First-principles data

BaMg2Au2 (I4/mmm), Ni substituting for Au, 1 in 10 | DFT-r2SCAN | DOS within ~0.4 eV of EF 0.495 states/eV per atom
Al3 Cu2 Pt3 (P4mm), Al_Cu^{0} (next to 8 Al and 4 Pt), 32-atom cell | DFT-r2SCAN | DOS within ~0.4 eV of EF 0.349 states/eV per atom
Fe1 Ni1, (110) film, about 10 Å thick ({110} on the underlying cubic axes), with Mo for the outermost Fe | DFT-PBEsol | net spin moment 0.92 μB/atom
Hg1 Mg1 S3 Se1 Zn2 (Cm) | DFT-r2SCAN | formation enthalpy -0.92 eV/atom
Fe3 Mn1 Te4 (P-43m) | DFT-HSE06 (remark: not the ground state) | DOS within ~0.4 eV of EF 0.265 states/eV per atom | spin polarization near the Fermi level 73.37 % | largest atomic spin magnetic moment 3.908 Bohr magnetons
As2 P1 Pd6 Sn3 Sr3 (Fmm2) | DFT-r2SCAN | formation enthalpy -0.80 eV/atom
ordered Mg0.5Zn1.5Rh (P21/m) | SevenNet-0 (machine-learned potential) (remark: without LO-TO splitting) | highest phonon wavenumber at q = 0 (without LO–TO splitting) 291 cm-1
Ni12 Re1 W2 (I4/m) | DFT-PBEsol | formation enthalpy -0.12 eV/atom
Li1 Ni1 O4 P1 (Cmcm), Ge_P, 1 in 6 | DFT-r2SCAN | energy of substitution 4.73 eV
cinnabar-type CdTe, Ni_Cd, 1 in 12 | DFT-r2SCAN | net μ_spin per cell 2 Bohr magnetons | largest atomic spin magnetic moment 1.339 Bohr magnetons
NbRuCo (P63/mmc), (11-20) surface, 8.4 Å film | HISS (remark: doubtful: it includes the strain energy of another functional's geometry) | specific surface energy 3.02 J/m^2
Ag1 Ti2 (I4/mmm), Si_Ag, 1 in 9 | vdW-DF3-opt2 (remark: doubtful: it includes the strain energy of another functional's geometry) | energy of substitution -0.47 eV